Computed values

r²SCAN+rVV10 on rescaled r²SCAN geometries predicts that a Br interstitial in CuAl₂ (No. 140) (most stable site, Br next to 4 Al and 4 Cu, host Al displaced off the lattice sites, Br taken from Br2 gas) (remark: not checked against measurements; the small cell strains the interstitial, raising its energy) has a solution energy without ZPE correction of 2.43 eV and a solution energy E_sol with r²SCAN ZPE of 2.45 eV.

optB88-vdW//rev-vdW-DF2 predicts that the reaction RuO4* → RuO3* + O* on Al-terminated RuAl(100) precovered with 2.8 CH3 per nm² (lateral cell area: 1.07 nm²) (remark: the same calculation in rev-vdW-DF2 missed its lab check on clean surfaces' barriers; the surface itself rearranges; the barrier may be too high, as the path starts above the reactants' lowest state) has a barrier height from the adsorbed reactant to the transition state of 1.07 eV.

r²SCAN ΔSCF on HSE06 geometries gives a Si atom (bonded to 4 O at 1.58 to 1.71 Å; 2.6 Å from the defect's centre; 0.1 Å into the amorphous Al2O3 from the interface) at an O vacancy (charge +2; 0.5 Å into the amorphous SiO2 from the interface) in a stack of amorphous Al₂O₃/amorphous SiO₂ heterostructure (remark: atoms' shifts narrowly missed their lab check; one small model of the interface; the frozen core made Si's shifts 12% too large in test molecules) a Si 2p core-level shift (CLS) referenced to the same atom in the defect-free cell of 1.92 eV.

ωB97X-D3(BJ) predicts that the pre-reactive complex for gas-phase ligand exchange between NbF₅ and SiH(CH₃)₃ to form NbHF₄ and SiF(CH₃)₃ (singlet state) has a Si–F separation for the bond created by the reaction of 3.12 Å and a Mayer bond order (MBO) of the Si–F bond created during the reaction of 0.00.

r²SCAN+rVV10 predicts that Mo single atom + V_S(top) + V_S(bottom), same column, in free-standing 1H-MoS₂ monolayer (adsorption minimum, periodically repeated 79-atom sheet) has an energy of the highest occupied state referenced to the atom-side vacuum level of -5.34 eV and a lowest unoccupied eigenvalue aligned to the electrostatic vacuum potential on the atom's side of -4.54 eV.

transition-state theory on r²SCAN+rVV10 gives the reaction GeH4(g) → GeH3* + H* (dissociative adsorption) at the two atoms of one dimer (bare Si and bare Si) on clean Si(001)-2x1, one subsurface Sn just under the site (lateral cell area of 2.36 nm²) (remark: this method missed its lab check on barriers) a log k (base 10, s⁻¹) referenced to the adsorbed state, T = 800 °C of 10.9 and a log k (base 10, s⁻¹) referenced to the adsorbed state, T = 1000 °C of 11.1.

hybrid DFT (HSE06) gives Nb2C (P-3m1) (r2SCAN structure) (remark: the lattice has imaginary phonons at 295 K in one or more functionals) a ⟨v_F⟩ of 6.18 ×10⁵ m/s.

r²SCAN-D4//ωB97X-D3(BJ) predicts that gaseous MoMe(CO) (name: carbonyl(methyl)molybdenum) (remark: not checked against measurements; an electronic state is unsure) has a VEA of 0.69 eV.

HSE06 on r²SCAN+rVV10 geometries predicts that tetragonal (P42/nmc) HfO2 with Gd on 12.5% of the cation sites, Ce on 6.25% of the cation sites and compensating vacancies on 3.12% of the O sites (stress-free, one quasi-random Hf26Gd4Ce2O62 cell) (remark: the same calculation in r2SCAN+rVV10 missed its lab check; the polar phase is strongly distorted; the tetragonal cell is distorted, and is tetragonal only on average) has a relative energy with respect to the ferroelectric Pca2_1 phase of -9.9 meV per formula unit.

DFT (PBEsol) predicts that YCuSb₂ (No. 129) (after r2SCAN structural relaxation) has a ⟨v_F⟩ of 9.55 ×10⁵ m/s.

a collision-limit estimate on ωB97M-V//PBE0-D3(BJ) predicts that the gas-phase reaction MgCp(NHMe) → MgCp + NHMe (remark: not checked against measurements) has an upper-limit estimate of log10(k_∞ / s⁻¹) at T = 200 °C of -17.1, an upper-limit estimate of log10(k_∞ / s⁻¹) at T = 300 °C of -11.0 and an upper-limit estimate of log10(k_∞ / s⁻¹) at T = 400 °C of -6.8.

LAK on r²SCAN geometries predicts that a Zn atom (bonded to 4 O; 4.00 Å from the defect) at an O vacancy holding two H (charge 0; as two H on metals; the missing O was bonded to 1 In, 1 Ga and 2 Zn; nearest metals Ga at 1.8 Å, Zn at 2.0 Å, In at 2.2 Å, Zn at 2.3 Å and In at 3.6 Å) in a-InGaZnO₄ cooled at a rate of 270 × 10¹² K/s (remark: such values missed their lab check; a learned potential made the glass) has a ⁶⁷Zn quadrupolar coupling constant C_Q of 21.0 MHz.

DD-r²SCAN predicts that Zr-site Hg in m-ZrO₂ (total magnetic moment 1 μB for q = +1 and 0 μB for q = 0, metastable configuration at q = +1) (remark: the host also self-traps holes; from an extrapolated curve; such barriers missed their lab check, and real ones can be far lower) has a classical barrier for hole capture at charge state 0 (configuration-coordinate diagram) of 0.05 eV.

rev-vdW-DF2 predicts that Al(CH3CH(CH2)CH3)(iPr-amd) adsorbed on Al/Co-terminated CoAl(110) (iPr-amd: N,N'-diisopropylacetamidinate) has a longest aluminum-nitrogen bond length in the adsorbate of 2.06 Å and a longest carbon-nitrogen bond length in the adsorbate of 1.49 Å.

r²SCAN+rVV10//rev-vdW-DF2 gives the reaction CH3C(O)CHC(CH2)O* → CH2C(O)CHC(CH2)O* + H* on Pt(111) (remark: the same calculation in rev-vdW-DF2 missed its lab check) a barrier height from the adsorbed reactant to the transition state of 0.74 eV.

harmonic transition-state theory on optB88-vdW//rev-vdW-DF2 predicts that fluorine loss from adsorbed SiF₂ (SiF₂* → SiF* + F*) on the Ni/Si-terminated NiSi(010) slab with bulk axes b < a < c (remark: the same calculation in rev-vdW-DF2 missed its lab check on barriers) has a log10 of the forward rate constant in s⁻¹ at 200 °C of 9.8, a log10 of the forward rate constant in s⁻¹ at 300 °C of 10.2, a log10 of the forward rate constant in s⁻¹ at 400 °C of 10.5, a log10 of the reverse rate constant in s⁻¹ at 300 °C, per site at unit coverages of 7.1 and a log10 of the reaction probability per incident gas molecule at 300 °C of 0.0.